- MgZnSSe (space group P3m1): DFT (PBEsol) shear modulus (VRH average) 20.84 GPa, Young's modulus (Voigt–Reuss–Hill average) 56.07 GPa, elastic stiffness c11 92.72 GPa, elastic stiffness c12 48.88 GPa, elastic stiffness c13 40.67 GPa, elastic stiffness c33 98.51 GPa
- ScGa3Al2N6 (space group P3m1, #156): DFT (PBE) shear modulus (VRH average) 86.28 GPa, Young's modulus (Voigt–Reuss–Hill average) 221.3 GPa, elastic stiffness c11 307.7 GPa, elastic stiffness c12 109.2 GPa
- Co3AlFe2 (space group P-3m1, #164): EAM (force field) shear modulus (VRH average) 65.83 GPa, Young's modulus (Voigt–Reuss–Hill average) 174.1 GPa, highest phonon frequency at q = 0 for the cell used in the calculation 362.2 cm-1, CoFe–CoAl mixing energy (Pm-3m endmembers as reference) -81.75 meV per atom
- MgCd3Zn4O8 (space group Cm, #8): MACE-MPA-0 (machine-learned potential) shear modulus (VRH average) 29.52 GPa, Young's modulus (Voigt–Reuss–Hill average) 81.06 GPa
- CdHgZnTe3 (space group Imm2): PET-OMat-S (machine-learned potential) shear modulus (VRH average) 15.62 GPa, Young's modulus (Voigt–Reuss–Hill average) 40.96 GPa, Poisson's ratio (Voigt–Reuss–Hill average) 0.311, v_L (polycrystal) 3.037 km s⁻¹, transverse sound velocity v_t of the polycrystalline aggregate 1.591 km s⁻¹, Θ_D (elastic) 163.3 K
- HfTiGe2 (space group Pmma, #51): MACE-MPA-0 (machine-learned potential) (remark: doubtful) shear modulus (VRH average) 29.30 GPa, Young's modulus (Voigt–Reuss–Hill average) 81.70 GPa, Poisson's ratio (Voigt–Reuss–Hill average) 0.394
- Pd3PtHg2Te6 (space group C2/m, #12): PET-OMat-S (machine-learned potential) shear modulus (VRH average) 17.27 GPa, Young's modulus (Voigt–Reuss–Hill average) 46.31 GPa, highest phonon frequency at q = 0 for the cell used in the calculation 199.7 cm-1, Pt2HgTe3–Pd2HgTe3 mixing energy (P-3m1 endmembers as reference) 0.434 meV per atom, Poisson's ratio (Voigt–Reuss–Hill average) 0.341, v_L (polycrystal) 2.801 km s⁻¹
- Si4C2SnGe (space group I-4, #82): r²SCAN+D3(BJ) shear modulus (VRH average) 92.32 GPa, Young's modulus (Voigt–Reuss–Hill average) 222.6 GPa, highest phonon frequency at q = 0 for the cell used in the calculation 689.4 cm-1, Si2CGe–Si2CSn mixing energy (I-42d endmembers as reference) 29.27 meV per atom, Poisson's ratio (Voigt–Reuss–Hill average) 0.206, v_L (polycrystal) 7.603 km s⁻¹
- Mo4W2C3Si3 (space group P321, #150): SevenNet-0 (machine-learned potential) shear modulus (VRH average) 67.50 GPa, Young's modulus (Voigt–Reuss–Hill average) 185.6 GPa, highest phonon frequency at q = 0 for the cell used in the calculation 641.0 cm-1, Mo2CSi–W2CSi mixing energy (P-6m2 endmembers as reference) -19.34 meV per atom
- In2GaAl2Sb5 (space group Cm, #8): PET-OMat-S+D3(BJ) (machine-learned potential) shear modulus (VRH average) 22.80 GPa, Young's modulus (Voigt–Reuss–Hill average) 58.90 GPa, Poisson's ratio (Voigt–Reuss–Hill average) 0.291, empirically predicted hardness H_V 3.443 GPa
- GeSeS (space group I212121, #24): PET-OMat-S (machine-learned potential) shear modulus (VRH average) 10.45 GPa, Young's modulus (Voigt–Reuss–Hill average) 25.60 GPa, highest phonon frequency at q = 0 for the cell used in the calculation 363.8 cm-1, GeSe2–GeS2 mixing energy (I-42d endmembers as reference) 3.463 meV per atom
- Mg3Sn2SiN6 (space group P31m): PET-OMat-S+D3(BJ) (machine-learned potential) shear modulus (VRH average) 66.98 GPa, Young's modulus (Voigt–Reuss–Hill average) 171.6 GPa, highest phonon frequency at q = 0 for the cell used in the calculation 952.1 cm-1, MgSnN2–MgSiN2 mixing energy (P3m1 endmembers as reference) -34.96 meV per atom, Poisson's ratio (Voigt–Reuss–Hill average) 0.281, v_L (polycrystal) 6.944 km s⁻¹
- WMoS2Se2 (space group P-6m2, #187): rev-vdW-DF2 shear modulus (VRH average) 39.63 GPa, Young's modulus (Voigt–Reuss–Hill average) 95.70 GPa, elastic stiffness c11 208.9 GPa, elastic stiffness c12 46.18 GPa
- MgLu (space group P-6m2): PET-MAD-S 1.6 (machine-learned potential) shear modulus (VRH average) 14.24 GPa, Young's modulus (Voigt–Reuss–Hill average) 38.29 GPa, elastic stiffness c11 54.21 GPa, elastic stiffness c12 39.17 GPa, elastic stiffness c13 23.37 GPa, elastic stiffness c33 92.21 GPa
- MgZn2S2Se (space group P3m1): PET-OMAD-S+D3(BJ) (machine-learned potential) shear modulus (VRH average) 23.21 GPa, Young's modulus (Voigt–Reuss–Hill average) 62.54 GPa, elastic stiffness c11 107.9 GPa, elastic stiffness c12 51.07 GPa, elastic stiffness c13 43.89 GPa, elastic stiffness c33 119.5 GPa
- CoAg (space group P63/mmc): EAM (force field) shear modulus (VRH average) 49.10 GPa, Young's modulus (Voigt–Reuss–Hill average) 132.7 GPa, elastic stiffness c11 226.6 GPa, elastic stiffness c12 129.6 GPa, elastic stiffness c13 100.3 GPa, elastic stiffness c33 228.9 GPa